DFT results

Compound  Case  Functional  Remark  Reaction energy (from the separated reactants to the adsorbed products) [eV]  Reaction energy (from the separated reactants to the separated products) [eV]
a-MoO3 surface (4.1 OH nm⁻²) representing the native oxide of molybdenum  reaction O-H* + Hf(NMe2)4 → O-Hf(NMe2)3* + HNMe2 (Hf(NMe2)4 = tetrakis(dimethylamido)hafnium) at a full inhibitor layer of bis(dimethylamino)dimethylsilane (bound by SiMe2(NMe2)2 + H* → SiC4H12N* + C2H7N; 2.0 per nm²), 1.46 nm² surface unit cell  HSE06-D3(BJ)//r2SCAN+rVV10  not checked against measurements; one patch of a glass that a learned potential made  -1.68  -0.82